| Crystal | Theory | Remark | Result |
|---|---|---|---|
| solid solution of 10 mol% SnSe in SnS, K-doped at a level of 10^18.55 cm⁻³, grown under hydrogen (10^−1.5 bar, 400 °C, anion share 1) and thermally annealed at 400 °C | Our DFT code (r2SCAN) | hydrogen from H2 or its compound with the anion, whichever gives it the lower chemical potential; in holes, at the solubility limit | log10 of the doping limit per cm³ 19.79 |
| model 791971 of the Si(001) surface with 2 missing Si and an extra 2 B, 1 P and 2 H | Our DFT code (PBEsol) | - | energy from the start -2.66 eV |
| ZnTe grown at 400 °C (anion share 0.3) with P at a doping level of 10^17 cm⁻³ | VASP (PBEsol) | an upper limit | log10 of the compensating charge per cm³ 12 |
| SnS grown at 350 °C (anion share 1) with Ag at a doping level of 10^18.8 cm⁻³ | VASP (PBEsol with hybrid band edges) | - | log10 of the holes per cm³ 18.87; acceptor level 0.00140 eV; log10 of the compensating charge per cm³ 13.81; supersaturation 0.0383 eV |